clean AlAs(110), reaction GeH4(g) → GeH3* + H* (dissociative adsorption; GeH3 goes to the Al atom and H to the As atom) at two bonded surface atoms (bare Al and bare As), 1.36 nm² cell
functional: r²SCAN+rVV10
remark: not checked against measurements
binding energy of the reactant to the surface (negative if bound): -0.46 eV
energy of reaction from isolated reactants to product: -0.02 eV
ΔE_rxn relative to the separated reactants, best site found: -0.83 eV

amorphous phase of In-Ga-Zn-O with 2:1:3 cation stoichiometry, Ga atom (bonded to 5 O; 3.69 Å from the defect) at interstitial H (charge -1; as H on metal; nearest metals Ga at 1.6 Å, In at 2.1 Å, In at 2.9 Å, Zn at 3.4 Å and Ga at 3.7 Å)
functional: r2SCAN
remark: not checked against measurements; a learned potential made the glass; usually not the lowest form at this charge; includes a lasting rearrangement of the glass; without the cell's charged background, about 0.2 eV higher per unit of positive charge; with the core hole its sign may differ
Ga 1s binding energy shift in the initial-state approximation, relative to the Ga mean in the pristine film: -0.12 eV
initial-state Ga 1s core-level shift (CLS) from the same atom's binding energy in the pristine structure: -0.23 eV